First-principles data

Task: estimate the TASK on r2SCAN geometries result for ZnTe (F-43m) with P on 3.12% of the Te sites (5.6×10²⁰ cm⁻³) (periodic array of neutral dopants, at the undoped r2SCAN+rVV10 lattice, no spin-orbit coupling) (remark: not checked against measurements).
Answer: Fermi energy below the valence band edge for jellium doping of the pure host to the same hole density 0.164 eV